Calculated properties

We ran r²SCAN+rVV10 on the (11-26) surface of AuHg2 (P63/mmc) (remark: perhaps lowered by a distortion) and found that its E_surf is 0.51 J/m2.

When the (10-2) surface of Cr1 Mn1 Si2 (P2₁) is calculated with r²SCAN+rVV10, the E_vac − EF is 4.45 eV.

We ran r2SCAN on Mn3CoAs4 (P-3m1) and found that its magnetization M is 1.47 μB/atom.

When O24 Sr1 V6 Y5 (I-4m2) is calculated with r²SCAN+U, the bulk modulus B is 126 GPa.

When Cuᵢ in chalcopyrite beryllium silicon nitride is calculated with r²SCAN, against HSE06's band edges, the deepest defect level measured from the nearest band edge is 1.38 eV.

When B1 Cl1 N2 Sr2 (Pnma) is calculated with r2SCAN, the shear modulus of elasticity is 20 GPa and the E is 54 GPa.

We ran r²SCAN+U on the (11-23) surface of Ba8 Ni3 O24 Ta4 (R-3m) (ISPIN = 1) (remark: perhaps lowered by a distortion) and found that its E_surf is 0.92 J/m2.

When K1 O2 Th2 (I4/mmm) is calculated with r²SCAN+rVV10, the volume is 30.6 Å3/atom.

When Al1 Cu1 Ge1 P4 Si1 (I-4) is calculated with r2SCAN, the calculated lowest direct bandgap is 1.30 eV.

When Ni2Ir3Zn3 (Cmmm) is calculated with r2SCAN, the bulk modulus B is 213 GPa.

We ran r²SCAN+rVV10 on LaAl3Te6 (P4/ncc) and found that its volume is 33.2 Å3/atom.

We ran r2SCAN on the (010) surface of Ac1 As2 Ni2 (Pnma) (ISPIN = 1) and found that its E_surf is 1.08 J/m2.